[ωB97M-V/SMD//B3LYP-D4] the second transition state in the aqueous cleavage of the Si-C bond of SiH-CH2 at a corner of the cage Si4(CH2)6, whose other corners bear H (a cluster model of SiC) by acid hydrolysis with H3O⁺, 3 further explicit waters, etchant at 1 mol/L, dissociative path; at this point: Si-C breaks: Wiberg bond index of the Si–C bond to the leaving group = 0.23, IAO-derived charge of the silicon center = 1.34 e, IAO charge on the leaving C = -0.91 e
[ωB97M-V/SMD//B3LYP-D4] first intermediate in the aqueous cleavage of the Si-C bond of SiF3-C6H5 (a cluster model of a low-k film, as made or after a plasma) by HF2⁻, 3 further explicit waters, etchant at 1 mol/L, associative path; at this point: adduct: Wiberg bond index of the Si–C bond to the leaving group = 0.73, IAO-derived charge of the silicon center = 1.95 e, IAO charge on the leaving C = -0.45 e